compound, symmetry, system, measured, functional, result
BaNi2Al9, P6/mmm, -, -, r²SCAN, electrical resistivity of a square nanowire 8 nm wide at 300 K (r2SCAN) 35.7 μΩ cm
Pt2AlNbO8 (platinum aluminum niobium oxide), Imm2, -, -, "a learned potential, quasi-harmonic to first order, on a structure that the potential relaxed and DFT didn't", "αc (300 K, MLIP) 3.1 10⁻⁶/K"
InAl2As3, Imm2, -, -, "r²SCAN, of the electrons alone, at long wavelengths", optical birefringence 0.016; optical index n 3.031
Na3OCl, Pm-3m, -, -, HSE06+D3, magnetization M 0.00 μB/atom
Co3Ge2Si, P-62m, -, -, GGA-PBEsol, "ρel-ph (T = 300 K, lowest-resistivity direction) 1.98 μΩ cm; resistivity anisotropy ρ_max/ρ_min 25.90; square-wire resistivity ρ (w = 8 nm, T = 300 K) 3.5 μΩ cm"
La3CuSnS7 (lanthanum copper tin sulfide), P6_3, -, "density = 4.922 g/cm³ (hexagonal, calculated from X-ray cell)", r²SCAN, density 4.82 g cm⁻³; signed distance to the hull of all other phases (positive above) -38 meV per atom; energy of cohesion 5.09 eV per atom
Na5SbS4I2, Amm2, -, -, "r²SCAN, of the electrons alone, at long wavelengths", optical birefringence 0.063; optical index n 1.866
Nb2In7C (niobium indium carbide), P-3m1, -, -, r²SCAN, ⟨σ_abs⟩/V over the 700–1350 nm band for a small sphere in H₂O 1.7 μm² per μm³; ⟨σ_abs⟩/V over the 400–700 nm band for a small sphere in H₂O 6.9 μm² per μm³
InTi4N3, R-3m, -, -, r²SCAN, formation energy -1.57 eV per atom
intermetallic Li3Pd2Ag, P-3m1, -, -, r²SCAN, electrical resistivity of a square nanowire 8 nm wide at 300 K (r2SCAN) 7.5 μΩ cm
LaOs2Si2, I4/mmm, "wavelength: 633, thickness: 10", -, "r²SCAN, from the optical spectrum", ħω_p (Drude) 4.24 eV
Rb2PtAs2 (rubidium platinum arsenide), Cmcm, -, -, r²SCAN+rVV10, magnetization M 0.00 μB/atom
GaAlSe2, R3m, -, -, optB88-vdW, magnetization M 0.00 μB/atom
Fe2Ga2S5 (iron gallium sulfide), P-3m1, -, -, r²SCAN+rVV10, mean atomic volume 18.9 Å³/atom
NaRuP, P4/nmm, -, -, r²SCAN+rVV10, magnetization M 0.00 μB/atom
Zn3PI3, P3_1, temperature: 300, -, r²SCAN+rVV10, "largest principal value of the r2SCAN BTE lattice thermal conductivity tensor at 300 K 1.33 W/mK; κL (avg., isotopically pure, 300 K, r2SCAN-BTE) 1.29 W/mK; four-phonon contribution to the total scattering rate of heat-carrying phonons at 300 K (BTE, r2SCAN) 13 %; phonon mean free path at 50% cumulative lattice thermal conductivity at 300 K (BTE, r2SCAN) 33.0 nm"